Simulation summary

## pristine Cu(111), ordered monolayer of the carboxylic acid C7HF5O2 (R-COOH → RCOO* + ½ H2, R = pentafluorophenyl), 3.64 × 10¹⁴ molecules/cm², 2 per cell
optB88-vdW on rev-vdW-DF2 geometries results
remark: not checked against measurements; noisy by about 0.05 eV
work function Φ of the uncoated substrate: 5.06 eV

## pristine Mo(110), ordered monolayer of the carboxylic acid C13H26O2 (R-COOH → RCOO* + ½ H2, R = dodecyl), 4.77 × 10¹⁴ molecules/cm², 1 per cell
r2SCAN+rVV10 on rev-vdW-DF2 geometries results
remark: not checked against measurements
work function Φ of the uncoated substrate: 4.76 eV